D88 Ti5Si3 was studied in SOGGA11, where its DOS near EF (about ±0.4 eV) equals 0.812 states/eV per atom.
Hf2Se3Te (space group P2/m) was studied in MN15 (remark: doubtful), where its computed maximum gap around the Fermi energy equals 1.345 eV and its computed occupied-unoccupied gap equals 1.345 eV.